DFT results

Pt2Bi3 [R-3]
functional: r2SCAN
density: 13.26 g/cm³
energy above competing phases: 26 meV/atom
cohesive energy: 3.89 eV/atom
states at Fermi level: 0.50 per eV per atom

CoOs3As8 [P2/m]
functional: r2SCAN
density: 10.21 g/cm³
cohesive energy: 4.58 eV/atom
states at Fermi level: 0.097 per eV per atom

NaMn11Ge11O36C [P1]
functional: HSE06
density: 4.55 g/cm³

CrB2 [R-3m]
functional: r2SCAN
density: 4.86 g/cm³
energy above competing phases: 118 meV/atom
cohesive energy: 5.52 eV/atom
states at Fermi level: 0.12 per eV per atom
expt.: CrB2 (P6/mmm): density = 5.2 g/cm³ (ceramic, bulk density)

ZnCa2Li2GeAs4 [C2/m]
functional: r2SCAN
density: 4.19 g/cm³
energy above competing phases: 11 meV/atom
cohesive energy: 3.25 eV/atom
states at Fermi level: 0.02 per eV per atom

Ti3HfN4 [I4/mmm]
functional: r2SCAN
density: 7.77 g/cm³
energy above competing phases: 33 meV/atom
cohesive energy: 6.85 eV/atom
states at Fermi level: 0.41 per eV per atom

TiPdCl6 [I4122]
functional: r2SCAN+U
density: 2.16 g/cm³
energy above competing phases: 28 meV/atom

MgBa3Ge2O8 [P-3]
functional: r2SCAN
density: 5.62 g/cm³
cohesive energy: 5.42 eV/atom

Sc2LiI2Br [I4/mmm]
functional: r2SCAN+rVV10
density: 4.54 g/cm³
energy above competing phases: 102 meV/atom
cohesive energy: 3.54 eV/atom

La2PbO4 [R-3m]
functional: r2SCAN+U
density: 7.68 g/cm³
energy above competing phases: 93 meV/atom

V3Al2Ag3O12 [Ia-3d]
functional: r2SCAN
density: 5.21 g/cm³
energy above competing phases: 34 meV/atom
cohesive energy: 5.38 eV/atom

TaGe2 [P6222]
functional: r2SCAN+rVV10
density: 11.36 g/cm³
energy above competing phases: -2 meV/atom
cohesive energy: 5.73 eV/atom
states at Fermi level: 0.39 per eV per atom
expt.: density = 11.392 g/cm³ (CrSi2 type, X-ray density)

PdBa6Ge14Si9O54 [P3]
functional: r2SCAN
density: 4.43 g/cm³
energy above competing phases: 19 meV/atom
cohesive energy: 5.55 eV/atom

magnesium indium selenide [I-4]
functional: r2SCAN
density: 4.69 g/cm³
energy above competing phases: 6 meV/atom
cohesive energy: 3.30 eV/atom

Hg5Os3Re2Ti6 [P-4m2]
functional: r2SCAN+rVV10
density: 13.10 g/cm³
energy above competing phases: 26 meV/atom
cohesive energy: 5.11 eV/atom
states at Fermi level: 0.39 per eV per atom

La3SbTe2 [P-3m1]
functional: r2SCAN+rVV10
density: 6.44 g/cm³
energy above competing phases: 7 meV/atom
cohesive energy: 5.18 eV/atom
states at Fermi level: 0.53 per eV per atom

CeCu3Mn4O12 [Im-3]
functional: r2SCAN
density: 6.37 g/cm³
energy above competing phases: -3 meV/atom
cohesive energy: 5.07 eV/atom
states at Fermi level: 0.45 per eV per atom

zinc fluoride [Pnma]
functional: r2SCAN
density: 4.73 g/cm³
energy above competing phases: 44 meV/atom
cohesive energy: 3.62 eV/atom
expt.: ZnF2 (P42/mnm): cohesive energy = 244.8 kcal/mol; ZnF2 (rutile, P42/mnm): density = 4.952 g/cm³ (298 K, X-ray)

VCoO4 [I41md]
functional: r2SCAN+U
density: 5.22 g/cm³
energy above competing phases: 75 meV/atom

CsMo3Se3 [P63/m]
functional: r2SCAN+rVV10
density: 6.14 g/cm³
energy above competing phases: -62 meV/atom
cohesive energy: 4.68 eV/atom
expt.: density = 6.15 g/cm³ (X-ray density)

SrTh5Sb3 [I4/mmm]
functional: r2SCAN+rVV10
density: 9.53 g/cm³
energy above competing phases: 18 meV/atom
cohesive energy: 5.47 eV/atom
states at Fermi level: 0.71 per eV per atom

HfCu2Rb2Se4 [P42/mcm]
functional: r2SCAN
density: 5.42 g/cm³
energy above competing phases: 2 meV/atom
cohesive energy: 4.00 eV/atom

potassium cuprate(III) [Cmcm]
functional: r2SCAN+rVV10
density: 3.33 g/cm³
energy above competing phases: -66 meV/atom
cohesive energy: 3.87 eV/atom

Zn2Ge2AsP3 [C2]
functional: r2SCAN
density: 4.49 g/cm³
energy above competing phases: 3 meV/atom
cohesive energy: 3.23 eV/atom

Hf8Zr7SbO32 [Cmm2]
functional: r2SCAN
density: 8.25 g/cm³
energy above competing phases: 56 meV/atom
cohesive energy: 7.41 eV/atom

HfZrO4 [Pban]
functional: r2SCAN
density: 8.25 g/cm³
energy above competing phases: 38 meV/atom
cohesive energy: 7.64 eV/atom

CaTl2Te2 [R-3m]
functional: rev-vdW-DF2
density: 6.73 g/cm³
energy above competing phases: 36 meV/atom

Ta5Te4 [I4/m]
functional: PBEsol
density: 12.42 g/cm³
energy above competing phases: 98 meV/atom
states at Fermi level: 0.50 per eV per atom

cadmium sulphide [C2/m]
functional: r2SCAN+rVV10
density: 4.30 g/cm³
cohesive energy: 2.91 eV/atom
expt.: CdS (P63mc): density = 4.8 g/cm³ (Ag-activated scintillator); CdS (phase not stated): cohesive energy = 132 kcal/mol (four-coordinate structure)

Zn2GeSe4 [I-4]
functional: r2SCAN+rVV10
density: 5.26 g/cm³
energy above competing phases: 7 meV/atom
cohesive energy: 3.20 eV/atom

barium monosilicide [P212121]
functional: r2SCAN
density: 4.38 g/cm³
energy above competing phases: 54 meV/atom
cohesive energy: 3.83 eV/atom
expt.: BaSi (Cmcm): density = 4.433 g/cm³ (X-ray)

W4ThLaSr4N12 [Cmmm]
functional: r2SCAN
density: 8.37 g/cm³
energy above competing phases: -16 meV/atom
cohesive energy: 6.06 eV/atom
states at Fermi level: 0.22 per eV per atom